compound; functional; stable charge state at midgap Fermi level [e]
vanadium on W's site in free-standing monolayer 2H-WS2; r²SCAN+rVV10; -1